Simulation summary

Within DFT-PBEsol, NaSrHgBi (F-43m) is found to have a volume of 29.5 Å³/atom. Li2MnBr2Cl2 (Pmm2, orthorhombic) ((2,2) superlattice) was studied in WC, where its mean electron effective mass equals 1.72 m_e. HgAsP (Pbcm, orthorhombic) ((2,2) superlattice) was studied in PET-MAD-S 1.6 (machine-learned potential) (remark: doubtful: it relaxed to a cell whose proportions differ from the given one's by over 8%), where its shear modulus (Hill average) equals 9.98 GPa, its Young's modulus (Hill average) equals 26.19 GPa, its Poisson's ratio (Hill average) equals 0.312, its longitudinal speed of sound in a polycrystal equals 2.300 km/s, its transverse speed of sound in a polycrystal equals 1.202 km/s and its elastic Debye temperature equals 137.8 K. Within hybrid DFT (HSE06), TlInSn2Bi2 (Pm, monoclinic) ((2,2) superlattice) is found to have a density of states within about 0.4 eV of the Fermi level of 0.459 states/eV per atom. La2Ni4InPb (P2/m) (2 + 2 superlattice) was studied in DFT (r2SCAN), where its density equals 8.725 g/cm³, its mean distance to the nearest neighbour equals 2.602 Å, its lattice constant a equals 7.257 Å, its lattice constant b equals 4.112 Å, its lattice constant c equals 10.64 Å and its β of the conventional cell equals 90.45 °. Pd2AuSn (Fm-3m, cubic) was studied in DFT-PBEsol, where its formation energy equals -0.41 eV/atom. joséite-B (Bi4Te2S) was studied in HSE06+D3(BJ), where its volume equals 30.4 Å³/atom. TiTaRuNi3 (R3m, rhombohedral) was studied in MACE-MPA-0 (machine-learned potential), where its formation energy equals -0.30 eV/atom.